With HSE06-D3(BJ)//r²SCAN+rVV10, we obtain for the reaction H* + H* → H2(g) (recombinative desorption) at two bonded surface atoms (Al-H and As-H) on otherwise clean GaAs(110) surface (1.35 nm² surface cell) (remark: r2SCAN+rVV10 missed its lab check on barriers; a higher saddle may lie on the way) a ΔE‡ of 1.31 eV and a reverse reaction barrier relative to the adsorbed product state of 1.10 eV. With HSE06, we obtain for a Ni(i) center in α-Al2O3 (charge -1, spin 1/2, about C1 symmetry, nucleus: Al with 5 O at 1.79 to 2.15 Å and 1 Ni at 2.18 Å, 2.18 Å from the atom with the most spin) (remark: this charge is never the stable one; the isotropic part lacks core polarization) an aluminum-27 A-tensor principal value closest to zero of 114 MHz, a ²⁷Al principal hyperfine constant Aii (middle in magnitude) of 114 MHz and a principal ²⁷Al hyperfine coupling of largest magnitude of 122 MHz. With RPBE, we obtain for an O vacancy near the interface of orthorhombic HfO2(100) on amorphous SiO2 (5.8 Å into the orthorhombic HfO2 from interface 1, total charge 0, reaction: among the atoms of the O vacancy + H2, a step that breaks Hf-H and forms Hf-H and Hf-H) (remark: one path at one site in one model; a more direct path may be much lower; the start was held apart, and is no minimum; a doubtful saddle; no saddle lies above both ends; not checked against measurements) a ΔE‡ (forward) of 0.00 eV. With r²SCAN + Landauer transport, we obtain for Cu replacing Si at the Σ = 9 (221)[1-10] symmetrical tilt grain boundary in C1 (fluorite) CoSi2 (solute coverage 0.79 atoms/nm²) (remark: this method missed its lab check on pure metals' clean boundaries; may not be converged) a ΔRA relative to the clean boundary of -0.060 fΩ m², a resistance–area product (RA) of 1.92 fΩ m², a mean electron reflectivity of 61.0 % and a conductance per area from the Landauer formula of 0.3169 ×10¹⁵ S/m². Calculations on Ge substituting for Ga at an undissociated basal screw dislocation in hexagonal GaN (P63mc) (Burgers vector 1/3⟨11-20⟩, line along ⟨11-20⟩, core structure: shuffle set, in the middle of a six-membered ring, one defect per 12.7 Å of line) with r2SCAN (remark: not checked against measurements) yield a charge transition level ε(+1/-1) at the dislocation core, relative to the bulk VBM of 2.08 eV. Calculations on the reaction O-H* + Hf(NEtMe)4 → O-Hf(NEtMe)3* + HNEtMe (first ligand exchange) on amorphous Ta2O5 with 4.7 OH per nm² (1.27 nm² cell) with HSE06-D3(BJ)//r²SCAN+rVV10 (remark: r2SCAN+rVV10 missed its lab check on barriers; no saddle was found; one patch of a glass that a learned potential made) yield an overall barrier height including desorption, max(Ej − Ei) over all states i and later states j of 0.76 eV. With r²SCAN+rVV10, we obtain for the band of the antisymmetric W-F stretch of F bonded to W (mixed with the W-O stretch of OH bonded to Ga and W; the lower in wavenumber of 2 such; one mode per cell) at the reacting site before the step O-WF5* + H2O → O-WF4(OH)* + HF (earlier: WF6 binds at O-H and loses F as HF) on a-InGaZnO4 (6.9 OH/nm²) (cell area 1.2 nm²) (remark: such values missed their lab check in r2SCAN+rVV10; one small patch, and a learned potential made the glass; less sure, as it couples to atoms that were held) an ω_harm of 545 1/cm and a harmonic frequency ω of the deuterated analog (D for H) of 543 1/cm. With LAK + Landauer transport, we obtain for Ag at the [1-10]-tilt Σ3 (112) coherent twin boundary in body-centered cubic W (on W sites, solute coverage 1.36 atoms/nm²) (remark: the same calculation in r2SCAN missed its lab check on pure metals' clean boundaries; the functionals differ widely on the added resistance; may not be converged) a ΔRA relative to the clean boundary of 0.27 fΩ m², a resistance–area product (RA) of 1.37 fΩ m², a mean electron reflectivity of 50.1 % and a conductance per area from the Landauer formula of 0.3648 ×10¹⁵ S/m². With r2SCAN, we obtain for the N(P)–Te(P) pair in zinc-blende GaP (F-43m) (net charge +1 e) a Bader atomic charge at a single Ga site (distance to defect centre: 4.9 Å) of 0.80 e, an average partial charge from Bader analysis of 4 phosphorus atoms 5.0 Å away from the defect center of -0.81 e and a Bader atomic charge at a single P site (distance to defect centre: 5.7 Å) of -0.80 e. With RPBE at r²SCAN's lattice, we obtain for a defect pair of a magnesium dopant on a silicon site and a vanadium dopant on a silicon site in 4H-SiC (4H polytype, charge -1, Cs symmetry, local vibrational mode: the 3rd highest of 5, mostly of atoms other than the defect's Mg, in a phonon gap) (remark: its lab check passed, but had no case like this; the structure may be metastable in r2SCAN) a harmonic vibrational wavenumber of 702 1/cm. With r²SCAN+rVV10, we obtain for acetylacetone (enol) adsorbed on AlN(10-10), with one OH on each top Al and one H on each top N (associative (non-dissociative) adsorption at 1.08 nm⁻²) (remark: the surface is metastable, as it has a lower form) a Bader net charge on the adsorbed molecule or its fragments of 0.01 e and a vacuum energy level shift on adsorption of -0.74 eV. With r²SCAN on HSE06 geometries, we obtain for Ti on Hf's site next to interstitial Li in monoclinic HfO2 (P21/c) (charge -1, spin 1, about C1 symmetry, nucleus: O with 1 Li at 2.14 Å, 3 Hf at 2.16 to 2.22 Å and 1 Ti at 2.29 Å, 2.29 Å from the atom with the most spin) (remark: in a test radical the isotropic part was over 25% off the all-electron value) an a_iso(¹⁷O) of -0.84 MHz and an anisotropic part b of the ¹⁷O hyperfine interaction (A∥ = a_iso + 2b) of -0.82 MHz. Calculations on the dissociation of adsorbed SiH3Cl into adsorbed SiH3 and Cl on CO-precovered Co/Si-terminated CoSi(100) (3.4 CO/nm²) (surface cell area 1.17 nm²) with harmonic transition-state theory on rev-vdW-DF2 (remark: this method missed its lab check on clean surfaces' barriers; the barrier may be too high, as the path starts above the reactants' lowest state) yield a log10 kb (s⁻¹ per site, unit coverages) at 300 °C of 7.3 and a log10 of the reactive sticking coefficient at 300 °C, neglecting site blocking by the layer of 0.0. With r2SCAN, we obtain for an As_2O≡Ga• centre near the interface of Al2O3 on cation-terminated In0.5Ga0.5As(001) (0.5 Å into the In0.5Ga0.5As from interface 2, the lower cation-terminated (001) face of In0.5Ga0.5As against Al2O3, total charge 0, reaction: Ga-H + NH3 → Ga-NH2 + H2) (remark: one path at one site in one model; not checked against measurements) a ΔE‡ (forward) of 1.43 eV, an activation energy of the reverse reaction of 1.21 eV and an EFS − EIS of 0.22 eV. Calculations on polar orthorhombic (Pca21) HfO2 with La on 6.25% of the cation sites and compensating vacancies on 1.56% of the O sites ((001) film at 0% biaxial strain, one quasi-random Hf30La2O63 cell, uniform polarization reversal with the polar and spacer layers swapping roles) with HSE06 on r²SCAN+rVV10 geometries (remark: not checked against measurements; may be too low, as this method's own top may lie elsewhere) yield a ferroelectric switching barrier of 36.4 meV per formula unit. Calculations on SiH3SiH2 adsorbed on Si-terminated TaSi2(10-12) precovered with 3.9 N(CH3)2 per nm² (1.53 nm² cell) with rev-vdW-DF2 (remark: this method missed its lab check on clean surfaces; the surface itself rearranges; an adsorbed state may be short-lived) yield a ΔEf [SiH4(g)/H2(g) reference] of -0.88 eV and a ΔΔE_ads vs. clean surface (positive = weaker binding) of 0.52 eV. Calculations on P trapped at a vacancy of Ti in TiAl3 (I4/mmm) (P next to 3 Ti and 9 Al, one Al atom moved from its own site to a site of Ti) with r2SCAN (remark: rough, from a coarse k-mesh) yield a defect relaxation volume of -2.9 Å³. Calculations on the gas-phase reaction AlMeCl2(thf) → AlMeCl2 + THF (thf: tetrahydrofuran) with a collision-limit estimate on PBE0-D3(BJ) (remark: not checked against measurements) yield an upper-bound log10 k(p→∞) at 200 °C, with k in s⁻¹ of 5.2, an upper-bound log10 k(p→∞) at 300 °C, with k in s⁻¹ of 7.6 and an upper-bound log10 k(p→∞) at 400 °C, with k in s⁻¹ of 9.3. Calculations on F2 on the bare (111) surface of bixbyite In2O3 (coverage 0.56 per nm², reacted: split into 2 × F (on In), 1 F-F bond opened) with HSE06-D3//r²SCAN+rVV10 (remark: not checked against measurements; other products may be lower) yield an energy change on reactive adsorption of the gas-phase molecule (negative if exothermic) of -3.79 eV. Calculations on the C(Ge)–V(Ge) pair in diamond-cubic Ge (at the measured lattice, charge -3, spin 1/2, about Cs symmetry, nucleus: Ge with 1 C at 1.99 Å and 3 Ge at 2.49 to 2.51 Å, 1.99 Å from the atom with the most spin, mean of 3 alike) with HSE06 (remark: the isotropic part lacks core polarization) yield a ⁷³Ge A-tensor principal component with the smallest absolute value of 11.1 MHz, an intermediate-magnitude principal value of the ⁷³Ge hyperfine tensor of 12.4 MHz and a germanium-73 hyperfine interaction along the principal axis of strongest coupling of 13.0 MHz. Calculations on C on O's site next to Li on Ga's site in β-Ga2O3 (C2/m) (charge +1, spin 1/2, on the Ga site with 6 O at a mean 2.00 Å and the O site with 4 Ga at a mean 2.01 Å, about Cs symmetry, nucleus: Ga with 4 O at 1.82 to 1.90 Å, 2.94 Å from the atom with the most spin, mean of 2 alike) with HSE06 (remark: this charge is never the stable one) yield a ⁶⁹Ga nuclear quadrupole coupling eQV_zz/h of 17.0 MHz, a η of 0.53, an atomic spin population (Voronoi partitioning) of 0.016 electrons, a net s-electron spin within the atom's projector augmented-wave sphere of 0.007 electrons, a Np↑ − Np↓ in the atom's PAW sphere of 0.009 electrons and a d contribution to the site's PAW-sphere spin magnetisation of 0.002 electrons. Calculations on one HCl molecule in normal-density SiO2 continuous random network generated by bond switching (at one cell's bottleneck, in a ring of 9 Si and 9 O atoms, centred 1.92 Å from the nearest atom of the undisturbed glass, closest contact H to O 2.20 Å) with transition-state theory on r²SCAN+rVV10 (remark: not checked against measurements; the glass is a bond-switching model; may hold only below about 10^5 Pa; uncertain by an order of magnitude or more; a real film may be far more permeable) yield a log₁₀ gas permeability in mol·m/(m²·s·Pa), that cell, dilute limit, 25 °C of -38.5. Calculations on TaF5* dissociation into TaF4* and F* on Al-terminated Al3Ta(110) with 2.9 preadsorbed I atoms per nm² (surface cell area 1.4 nm²) with harmonic transition-state theory on r²SCAN+rVV10//rev-vdW-DF2 (remark: the same calculation in rev-vdW-DF2 missed its lab check on clean surfaces' barriers; an adsorbed state may be short-lived) yield a log10 k_fwd (s⁻¹) at 200 °C of 11.8, a log10 k_fwd (s⁻¹) at 300 °C of 11.9 and a log10 k_fwd (s⁻¹) at 400 °C of 12.1. Calculations on the reaction HF(g) → F(surface) + 1/2 H2(g) on bare 2×2-reconstructed Si(111) containing adatoms and rest atoms, following fluorine adsorption to 10.4 × 10¹⁴ cm⁻² (1.53 nm² surface cell) with HSE06//r²SCAN+rVV10 (remark: r2SCAN+rVV10 missed its lab check on metals; a rebuilt layer, which a real surface needn't reach) yield an average reaction energy from zero to this coverage of -1.70 eV.